Simulation summary

TASK on r2SCAN geometries gives AlP (F-43m) at 6.25% Ge occupancy of the P site (1.5×10²¹ Ge atoms per cm³) (periodic neutral impurities, r2SCAN lattice of the undoped host, spin-orbit coupling neglected) (remark: not checked against measurements; its carriers are neither clearly free nor bound) an energy shift of the bottom of the conduction band on doping, with the cores of the host atoms lined up of 0.073 eV, a spectral weight PKm(k) of the conduction band edge state of 99 % and an atom-projected weight of Ge at the conduction band edge EC of 2.5 %.